DFT results

CoAl2 [C2/c], on the lattice of CoIn2 | PW91 (remark: doubtful) | density of states within about 0.4 eV of the Fermi level 0.744 states/eV per atom
hexagonal LaFe3Si2 [P6/mmm], in the ferromagnetic phase | LDA | density of states within about 0.4 eV of the Fermi level 1.073 states/eV per atom | spin polarisation near the Fermi level -53.88 % | largest spin moment on one atom 1.145 μB
orthorhombic VAsCl [Amm2] | rVV10 | density of states within about 0.4 eV of the Fermi level 0.708 states/eV per atom | largest spin moment on one atom 1.393 μB
trigonal TaSiC2 [P3m1], 3 GPa | LAK | density of states within about 0.4 eV of the Fermi level 0.266 states/eV per atom
monoclinic NbWHf2O8 [Cm], lattice parameters set to NbWTi2O8 values | r2SCAN+D3(BJ)-ATM | density of states within about 0.4 eV of the Fermi level 0.147 states/eV per atom
V2S3Se [P-6m2] | PBE+D3(BJ) | density of states within about 0.4 eV of the Fermi level 0.504 states/eV per atom | spin polarisation near the Fermi level -13.63 % | largest spin moment on one atom 0.752 μB
hexagonal ScB7N8 [P-6m2] | vdW-DF2 | density of states within about 0.4 eV of the Fermi level 0.085 states/eV per atom
monoclinic InGa5N4As2 [Cm], [010] axis strained uniaxially by +1.5% | PBEsol (remark: doubtful) | density of states within about 0.4 eV of the Fermi level 0.037 states/eV per atom
HfVTi2O8 [Cmmm] | TPSS (remark: doubtful) | density of states within about 0.4 eV of the Fermi level 0.295 states/eV per atom
tetragonal Sn6ZnS7 [I-4m2], lattice parameters set to Cd6ZnS7 values | LDA | density of states within about 0.4 eV of the Fermi level 0.390 states/eV per atom
orthorhombic LiTiWO5 [Amm2], [001] axis strained uniaxially by +0.75% | PBE (remark: doubtful) | density of states within about 0.4 eV of the Fermi level 0.296 states/eV per atom
monoclinic TaWCrAsP2 [Cm], lattice parameters set to TaWMoAsP2 values | LDA | density of states within about 0.4 eV of the Fermi level 0.611 states/eV per atom
orthorhombic Hf3WO8 [C222] | PBEsol (remark: doubtful: a missing or small moment may come from starting with too little spin, or none) | density of states within about 0.4 eV of the Fermi level 0.538 states/eV per atom
trigonal Nb6WC2N5 [P3m1] | PW91 | density of states within about 0.4 eV of the Fermi level 0.290 states/eV per atom
Hf3ZrN4 [C2/c] | LAK | density of states within about 0.4 eV of the Fermi level 0.271 states/eV per atom
orthorhombic VTa2NbS8 [Pmmm] | PBE+U | density of states within about 0.4 eV of the Fermi level 0.388 states/eV per atom | spin polarisation near the Fermi level 17.40 % | largest spin moment on one atom 1.797 μB
monoclinic Ni5S8 [C2/m], (001) biaxial strain, ε = +2% | PBE | density of states within about 0.4 eV of the Fermi level 0.587 states/eV per atom | energy relative to the unstrained cell 4.309 meV/atom | mean in-plane stress, positive in tension 2.281 GPa
orthorhombic Ta3WS8 [Imm2], (010) biaxial strain, ε = -2.4% | PBE+D3(BJ) | density of states within about 0.4 eV of the Fermi level 0.499 states/eV per atom | energy relative to the unstrained cell 19.00 meV/atom | mean in-plane stress, positive in tension -7.166 GPa
orthorhombic Ti3TaAl8 [Imm2], (010) biaxial strain, ε = -1% | vdW-DF-C09 | density of states within about 0.4 eV of the Fermi level 0.460 states/eV per atom
Mn3CuN [P-4m2] | AM05 | density of states within about 0.4 eV of the Fermi level 0.856 states/eV per atom | largest spin moment on one atom 2.446 μB [lab value: Mn3CuN (tetragonal, P4/mmm): ordered moment = 1.12 μB (for Mn, Mn III site, approximate)]
Ta2WMoS8 [Pmm2], -2% biaxial strain in the (010) plane | LDA | density of states within about 0.4 eV of the Fermi level 0.405 states/eV per atom
monoclinic CuPdOSe [Cm] | PBE | density of states within about 0.4 eV of the Fermi level 0.592 states/eV per atom
triclinic Na2LiNi3O6 [P-1], (010) biaxial strain, ε = -1.5% | PBE | density of states within about 0.4 eV of the Fermi level 0.301 states/eV per atom | spin polarisation near the Fermi level 92.36 % | largest spin moment on one atom 0.826 μB
tetragonal Ba2LaCu3O6 [P4/mmm], lattice parameters set to Ba2LaAg3O6 values | PBE (remark: doubtful) | density of states within about 0.4 eV of the Fermi level 0.357 states/eV per atom